Calculated properties

| formula | space group | theory | remark | mixing enthalpy with respect to Cm Ga$_{2}$AlSb$_{3}$ and Cm In$_{2}$AlSb$_{3}$ [meV atom⁻¹] |
|---|---|---|---|---|
| Al$_{2}$GaIn$_{3}$Sb$_{6}$ | No. 8 | r2SCAN+SOC | doubtful: it includes the strain energy of another functional's geometry | 0.046 |